r2SCAN+rVV10 gives Mg4TeSe3 (R-3m) a bulk modulus B of 63 GPa.
r²SCAN predicts that AlTa2O6 (P42/mnm) has a bulk modulus B of 259 GPa.
r2SCAN+rVV10 predicts that Ba2MgIr2 (C2/m) has a bulk modulus B of 48 GPa.
r2SCAN+rVV10 gives CsRh48Te8 (P-42m) a bulk modulus B of 80 GPa.
r²SCAN gives Hf2ZrNbMoC5 (P63mc) a bulk modulus B of 278 GPa.
r2SCAN+rVV10 gives PrClF2 (P-3m1) a bulk modulus B of 45 GPa.
r²SCAN predicts that Na3LaAs2 (P-3m1) has a bulk modulus B of 43 GPa.
r²SCAN gives Ta4PbC2PS2 (P-6m2) a bulk modulus B of 133 GPa.
r²SCAN predicts that TaNi5Te2 (I4/mmm) has a bulk modulus B of 38 GPa.
r²SCAN gives TiGa3 (Pm-3m) a bulk modulus B of 105 GPa.
r²SCAN predicts that HfGa2Al (P-3m1) has a bulk modulus B of 108 GPa.
r2SCAN+rVV10 predicts that Na2ZnH2Te (Pnma) has a bulk modulus B of 25 GPa.
r2SCAN+rVV10 gives InSiS3 (R-3) a bulk modulus B of 37 GPa.
r²SCAN gives LiBa4Lu3H6O6 (Im-3m) a bulk modulus B of 87 GPa.
r²SCAN predicts that Zn6SiCl16 (I-43m) has a bulk modulus B of 10 GPa.
r²SCAN predicts that Ti3Sn2O8 (R-3m) has a bulk modulus B of 35 GPa.
r2SCAN+U gives Mg6NiFeO8 (I4/mmm) a bulk modulus B of 173 GPa.
r2SCAN+rVV10 predicts that CuGaCl4 (P-42c) has a bulk modulus B of 19 GPa.
r2SCAN+rVV10 gives Ca2IrSi (R3m) a bulk modulus B of 40 GPa.
r²SCAN predicts that TiTaFeCoAs2 (Pmm2) has a bulk modulus B of 193 GPa.
r²SCAN predicts that Ba4Sn3O10 (I4/mmm) has a bulk modulus B of 133 GPa.
r2SCAN+D4 predicts that TbGeSe3 (P21/c) has a bulk modulus B of 48 GPa.
r²SCAN gives Er3Ni7B2 (P63/mmc) a bulk modulus B of 156 GPa.
r2SCAN+U gives PtTi15O32 (I-4m2) a bulk modulus B of 194 GPa.